Computed values

According to PBEsol, Mn incorporated on the Fe sublattice (Mn_Fe) in Fe2Pd5 (P-1) (1/8 substitution) has a DOS within ~0.4 eV of EF of 0.842 states/eV per atom, a spin polarization around the Fermi energy of -48.87 %, a net spin magnetic moment per cell of 32.47 μ_B and a max. atomic spin moment ms of 3.811 μ_B.